Calculated properties

| Compound | Symmetry | System | Functional | Result |
|---|---|---|---|---|
| Ni-Rh-Co compound NiRh3Co4 | #99 | -2.25% uniaxial strain along [110] | GGA-PBEsol | cell volume per atom 11.6 Å³/atom |
| NiSbSn | #166 | -1% biaxial strain in the (0001) plane | GGA-PBEsol | density of electronic states g(E) within roughly 0.2 eV on either side of the Fermi level 0.536 states/eV per atom; E_strain 0.379 meV per atom; average in-plane normal stress (+ tensile, − compressive) -0.314 GPa |